| formula | case | theory | remark | reaction energy for uptake of the ligand [eV] |
|---|---|---|---|---|
| GaF3(01-12) at its fivefold site | reaction Ga(OH)* + F* + H2O(g) → Ga(OH)2* + HF(g) at a top Ga atom (originally bonded to 5 F), simulation cell with a 2.01 nm² cross-section parallel to the surface | HSE06-D3(BJ)//r²SCAN+rVV10 | not checked against measurements | -0.07 |